First-principles data

chalcopyrite MgGeSb2, Ge_Sb center, in the growth that favours it most by r²SCAN+rVV10 with HSE06 band edges => E_f(q = 0, E_F = E_VBM) 1.09 eV, E_f(q = -1, E_F = E_VBM) 1.11 eV
wittichenite (BiCu3S3), Sn_Bi center, in the growth that favours it most by r²SCAN with HSE06 band edges => E_f(q = 0, E_F = E_VBM) 1.42 eV, E_f(q = -1, E_F = E_VBM) 1.49 eV